DFT results

According to HSE06 on r²SCAN geometries, an O atom (bonded to 2 In and 1 Ga; to 1 In and 2 Ga without the defect; 1.91 Å from the defect) at an O vacancy (charge +2; the missing O was bonded to 2 In and 2 Ga; nearest metals In at 2.0 Å, Ga at 2.3 Å, Ga at 2.4 Å, In at 2.5 Å and In at 3.5 Å) in amorphous In-Ga oxide (In:Ga = 1:2) (remark: such values missed their lab check; a learned potential made the glass) has a quadrupole coupling C_Q of ¹⁷O of 5.54 MHz.
At the rev-vdW-DF2 level, the band of the O-H stretch of hydrogen-bonded OH bonded to Si (the highest in wavenumber of 3 such; one mode per cell) at the reacting site after the step O-SiMe3* + Sn(NMe2)4 → O-Sn(NMe2)3* + SiMe3(NMe2) (earlier: SiMe3(NMe2) binds at O-H and loses NMe2 as HNMe2) on α-cristobalite SiO2(101) surface with 4.9 single silanol groups per nm² (cell area 1.6 nm²) (remark: the product may have lower forms) shows a mean length of the stretching bonds of 0.988 Å.
According to LAK on r²SCAN geometries, an O atom (bonded to 1 In and 3 Zn; to 2 In and 2 Zn without the defect; 2.79 Å from the defect) at an O vacancy with one H 4.0 Å away (charge -1; as H on metal; the missing O was bonded to 4 Zn; the metals nearest to the vacant site are In at 1.9 Å, Zn at 2.0 Å, Zn at 2.0 Å, Zn at 2.0 Å and In at 3.2 Å) in amorphous In-Zn oxide (In:Zn = 1:5) (remark: such values missed their lab check; a learned potential made the glass; it may ionize in a larger cell; metals trap two of the electrons, and in HSE06 such forms are almost never as stable as charge +1) has a quadrupole coupling C_Q of ¹⁷O of -2.67 MHz.
According to TASK on r²SCAN+rVV10 geometries, a shorted capacitor of polar (Pca21) HfO2 (001) between W(110) electrodes (8 cation planes thick, bcc W strained to fit the film, abrupt single-domain model, polarization counted from cubic fluorite, with 1/2 O removed for each outermost cation at its top interface, polarized away from the top interface) (remark: the same calculation in HSE06 missed its lab check) has an electron barrier (interface that the polarization points away from) of 2.31 eV, an electron barrier (interface that the polarization points toward) of 2.91 eV, a hole barrier (interface that the polarization points away from) of 3.55 eV and a hole barrier (interface that the polarization points toward) of 2.96 eV.
At the PBEsol level, the band of the bend of OH bonded to two Hf (the higher in wavenumber of 2 such; 2 modes per cell) at the reacting site before the step O-H* + SiCl4 → O-SiCl3* + HCl on hydroxylated m-HfO2(-111) surface (OH coverage: 2.3 nm⁻² terminal, 2.3 nm⁻² bridging) (cell area 1.3 nm²) (remark: not checked against measurements) shows an infrared intensity (per cell, field normal to the surface) of 0.7 km/mol.
According to RPBE on rescaled rev-vdW-DF2 geometries, boron ingress at the Al/Ru-terminated (110) face of RuAl (1.3 × 10¹⁴ B atoms/cm², from the preferred adsorption site to the preferred site up to 2.15 Å below the surface) (remark: not checked against measurements) has an overall barrier (without zero-point energy) of 0.84 eV.
At the rev-vdW-DF2//r²SCAN+rVV10 level, the reaction Ga(C2H5)3(g) + H* → Ga(C2H5)2* + C2H6(g) (exchange with a surface group; the molecule's C atom bonds to the surface group's H atom, and the rest of the molecule stays on the surface) at a surface Al atom on H-covered AlN(0001) (H on three top atoms in four, 1.00 nm² cell) (remark: not checked against measurements; a higher saddle may lie on the way; a lower path may exist; the saddle covers only a later part of the step) shows an activation barrier (from an intermediate) of 2.03 eV and a transition-state energy (relative to the separated reactants) of -0.70 eV.
According to RPBE//rev-vdW-DF2, MoOCl3 adsorbed on Mo(110) precovered with 8.0 Cl per nm² (1.12 nm² cell) (remark: the same calculation in rev-vdW-DF2 missed its lab check on clean surfaces; the layer rearranges into a higher form than its reference, and a lower one may exist) has an adsorption energy (negative if bound) of 1.84 eV.
At the ωB97M-V/SMD//B3LYP-D4 level, the transition state in the aqueous oxidation of the Si-Sb bond of SiH2(OH)-SbH2 (a cluster model of antimony-doped silicon) by H2O2 with HF (3 further explicit waters, etchant at 1 mol/L, its parts already together, one-step oxidation; at this point: Si-O forms, Sb-O forms, Si-Sb breaks, O-O breaks and 3 H transfers) shows a Si-Sb Wiberg bond order (bond to the leaving group) of 0.73, an intrinsic atomic orbital charge on the central Si of 1.00 e, an intrinsic atomic orbital charge on the leaving Sb of 0.02 e and a Si-O Wiberg bond order (forming bond) of 0.50.
At the r²SCAN+rVV10 level, a single Mg adatom on bare GaN(10-10) (unreacted with the surface) (remark: this method missed its lab check; the intact adatom is only metastable) shows a binding energy against the free atom (positive if bound) of 1.84 eV.
According to rev-vdW-DF2, the band of the Ge-Si stretch of SiH bonded to two Cl and Ge (one mode per cell) at the reacting site after the step SiH2Cl2(g) → SiHCl2* + H* (at two bonded surface atoms (bare Ge and bare Ge)) on Si(110) covered with hydrogen except at the reacting site (cell area 1.3 nm²) (remark: the product may have lower forms) has a harmonic wavenumber of 316 cm-1.
According to HSE06 ΔSCF on r²SCAN geometries, an O atom (neighbours Ga at 1.97 Å (which has 6 O), In at 2.09 Å (4 O), In at 2.09 Å (5 O); 3.55 Å from the defect) at an O vacancy holding one H (charge -1; as H on metal; the missing O was bonded to 1 In, 1 Ga and 2 Zn; nearest metals Ga at 1.7 Å, Zn at 1.9 Å, Zn at 1.9 Å, In at 2.6 Å and Ga at 3.2 Å) in a-InGaZnO (In:Ga:Zn = 4:2:3) (remark: not checked against measurements; a learned potential made the glass; metals trap two of the electrons, and in HSE06 such forms are almost never as stable as charge +1; without the cell's charged background, about 0.2 eV higher per unit of positive charge) has a core-level O 1s binding-energy shift (relative to its element's mean in the defect-free film) of -0.36 eV.